{"compound": "CsBTeS", "space_group": "Immm", "method": "r²SCAN+rVV10", "cell volume per atom [Å³/atom]": 35.0}
{"compound": "Ca4Cu3IrN4", "space_group": "Cmmm", "method": "DFT (PBEsol)", "ΔHf [eV atom⁻¹]": -0.63}
{"compound": "calcium bromide chloride", "space_group": "Pnma", "method": "r²SCAN+rVV10", "ΔHf [eV atom⁻¹]": -2.54}
{"compound": "Zn2GeSe4", "space_group": "I-4", "method": "r2SCAN meta-GGA", "magnetic moment per atom [Bohr magnetons per atom]": 0.00}